Calculated properties

HSE06 predicts that Si_C near the 4H-SiC(11-20)/SiO₂ interface (0.3 Å into the 4H-SiC from interface 2, at a site bonded to 1 O + 3 Si) (remark: one site in one model; this method missed its lab check) has an E(+1/0) − EV in terms of the 4H-SiC valence band edge of 1.29 eV, a +1/0 defect level measured down from the conduction-band bottom of 4H-SiC of 1.84 eV, an E(+1/0) − EV, with EV of amorphous SiO₂ of 3.40 eV and a depth of the (+1/0) defect level below the conduction band edge of amorphous SiO₂ of 4.07 eV.